Computed values

[an optimally tuned hybrid with spin-orbit coupling] lutetium copper oxide LuCuO2 (P63/mmc, hexagonal): computed band gap = 4.73 eV
[HSE06] tantalum rhodium antimonide Ta3Rh3Sb4 (I-43d, cubic): computed band gap = 0.93 eV
[r²SCAN+rVV10] magnesium beryllium selenide MgBe3Se4 (P-43m, cubic): shear modulus = 37 GPa, Young's modulus = 96 GPa
[r²SCAN] Sr3Hg4CdO8 (R-3m): volume = 19.2 Å³/atom